SiBr2Cl on the Sc/Si-terminated ScSi(010) surface (c < a < b setting) | rev-vdW-DF2 (remark: the program warned about an electronic state; some starts fell apart, so it may be short-lived) | nearest-neighbour Si_ads–Sc_surf distance 2.70 Å | nearest-neighbour Br_ads–Sc_surf distance 2.73 Å | chlorine–silicon bond length in the adsorbate 2.13 Å | maximum Si-Br bond length within the adsorbate 2.65 Å